* Si(100)-(2×1) with two Cl per dimer, one on each dimer atom, reaction Ru(dmbd)(CO)3 → Ru(dmbd)(CO)2* + CO (Ru(dmbd)(CO)3 = tricarbonyl(2,3-dimethylbutadiene)ruthenium), A = 1.18 nm² per cell: rev-vdW-DF2//r²SCAN+rVV10 (remark: r2SCAN+rVV10 missed its lab check on barriers; the saddle may be that of another motion) ΔE‡ (from the adsorbed state) 1.82 eV, transition-state energy referenced to the reactants at infinite separation 1.35 eV
* a-SiO2 (4.1 OH/nm²), etch step (*O)2SiF2 + HF(g) + iPrOH(g) → (*O)SiF3 + *OH + CH3(CH(CH3)(OH))(g) (HF breaking the Si-O back bond, with iPrOH as the proton's relay; once the site has reacted with 1 HF), reacting Si: initial d(Si-F) = 1.57, 1.58 Å, d(Si-O) = 1.60, 1.61 Å, 1.61 Å bond broken, 1.45 nm² supercell: HSE06-D3(BJ)//r²SCAN+rVV10 (remark: r2SCAN+rVV10 missed its lab check on barriers; one patch of a glass that a learned potential made; one site of one small amorphous model; the surface is metastable, as it has a lower form) intrinsic activation barrier (referenced to the adsorbed reactants) 0.56 eV, ΔE‡ measured from the separated reactants -0.94 eV, reverse barrier from the adsorbed products 0.31 eV, overall reaction barrier, taken as the greatest climb from any state to a later one on the energy profile including desorption 0.95 eV
* amorphous Si3N4 with surface densities of 4.3 NH2 and 4.3 NH per nm², reaction C5H9O2* + H* → C4H10 + CO2* at a full inhibitor layer of pivalic acid (bound by tBuCOOH + NH2* → C5H9O2* + NH3; 3.4 per nm²), A = 1.16 nm² per cell: HSE06-D3(BJ)//r²SCAN+rVV10 (remark: r2SCAN+rVV10 missed its lab check on layers' densities and losses; a higher saddle may lie on the way; an unconfirmed saddle; its edge-sharing tetrahedra may be unusually reactive; one patch of a glass that a learned potential made; the product isn't quite the equation's; the saddle may be that of another motion; the slab has a lower form) energy barrier to reaction 4.38 eV
* strained Si(001)-2x1:H (+3.0% in-plane, negative for compression), reaction Ge (second layer) + Si (top layer) → Ge (top layer) + Si (second layer) (direct exchange between the top two layers; the two bonded atoms swap places directly, with no adatom or vacancy to help), A = 2.51 nm² per surface cell: HSE06-D3(BJ)//r²SCAN+rVV10 with a ωB97M-V cluster correction (remark: not checked against measurements) ΔE‡ 4.00 eV, reverse reaction barrier 3.84 eV